Computed values

Task: estimate the DFT-PBEsol result for cubic AsMo3 (No. 223) (remark: doubtful).
Answer: density of states within about 0.2 eV of the Fermi energy 0.565 states/eV per atom

Q: What does DFT-PBEsol give for trigonal ordered Pb2MgSe2.5Te0.5 (No. 164)?
A: The cell volume per atom is 27 A^3/atom.